Computed values

r2SCAN gives BaCu2P2 in P4/nmm (biaxial ε_∥ = +1.5%, (001) plane) a mean atomic volume of 18.5 Å³ per atom.
MEAM (force field) predicts that Fe7Al2 in P-3m1 (pressurized to 5 GPa) has a mean atomic volume of 11.6 Å³ per atom.
PBEsol gives Cd2Zn5Te7 in R3m (biaxial ε_∥ = +0.5%, (0001) plane) a mean atomic volume of 29.9 Å³ per atom.
OFR2 gives Cr3Fe in Pm-3n (remark: doubtful) a mean atomic volume of 10.8 Å³ per atom.
r2SCAN gives La2Ni3MnSi4 in P-4m2 a mean atomic volume of 16.6 Å³ per atom.
rVV10 predicts that Ge2H2Cl4 in P21/c has a mean atomic volume of 22.7 Å³ per atom.
HSEsol predicts that Mn2IrRh2PtAl2 in P-4m2 has a mean atomic volume of 13.6 Å³ per atom.
PBEsol predicts that PtCu6In in P-6m2 (at 2.5 GPa) has a mean atomic volume of 12.7 Å³ per atom.